{"compound": "Ca4MgAl2Si3O14", "space_group": "P1", "method": "HSE06", "computed band gap [eV]": 6.03}
{"compound": "Ag3Ba4In", "space_group": "Pmm2", "method": "r2SCAN", "computed band gap [eV]": 0.00}
{"compound": "ordered ZnSe0.25S0.75", "space_group": "Pmm2", "method": "HSE06", "computed band gap [eV]": 3.01}
{"compound": "In2MgSb4Sn", "space_group": "I-42m", "method": "HSEsol", "computed band gap [eV]": 0.75}